Simulation summary

Crystal  Symmetry  System  Method  Remark  Result
ordered W0.5Mo0.5Pt  Pm  Ta atom occupying a Mo lattice site (next to 2 Mo, 8 Pt and 2 W), 1 out of 8  r2SCAN+SOC  doubtful: it includes the strain energy of another functional's geometry  ΔE_sub -0.66 eV
Ca2Pt3AuGe4  P-4m2  neutral B interstitial, calculated in a cell of 30 atoms  r²SCAN  -  mean density of states in a window of roughly ±0.4 eV centred on EF 0.386 states/eV per atom